DFT results

With r2SCAN+U, we obtain for FeK₅O₄ in Pbca a net spin moment of 0.00 μ_B/atom. With r²SCAN, we obtain for PtAsTe in P2₁3 a modulus of rigidity of 46.5 GPa, a Young modulus of 123 GPa, a lateral contraction ratio ν of 0.32, a density of 10.2 g/cm³, a bulk modulus under hydrostatic loading of 115 GPa and a universal anisotropy index (5G_V/G_R + K_V/K_R − 6) of 0.15.